Simulation summary

When the Ga–C complex (Ga_Al–C_O) in α-alumina (R-3c) (charge +1, spin 1/2, about C1 symmetry, nucleus: O with 1 C at 1.52 Å and 3 Al at 1.86 to 2.08 Å, 1.52 Å from the atom with the most spin) is calculated with r2SCAN on HSE06 geometries (remark: this charge is never the stable one), the nuclear quadrupole coupling constant of ¹⁷O is -8.81 MHz and the local spin population from Voronoi analysis is 0.041 electrons. We ran r2SCAN on HSE06 geometries on the Ta–S complex (Ta_Hf–S_O) in monoclinic hafnium oxide (P21/c) (charge 0, spin 1/2, on the O site with 3 Hf at a mean 2.08 Å, about C1 symmetry, nucleus: O with 1 Ta at 2.11 Å and 3 Hf at 2.14 to 2.25 Å, 2.11 Å from the atom with the most spin) (remark: the sign means little, as η is near 1) and found that its nuclear quadrupole coupling constant of ¹⁷O is -0.89 MHz.